DFT results

gaseous MgClI (name: chloroiodomagnesium) was studied in ωB97M-V//ωB97X-D3(BJ), where its Mg 3s share of the extra electron's orbital in the relaxed anion equals 61 %, its I 5p share of the extra electron's orbital in the relaxed anion equals 10 %, its Cl 3p share of the extra electron's orbital in the relaxed anion equals 6 %, its share of the extra electron's orbital in the relaxed anion that lies outside the free atoms' occupied shells equals 20 % and its root-mean-square radius of the extra electron's orbital in the relaxed anion equals 2.4 Å.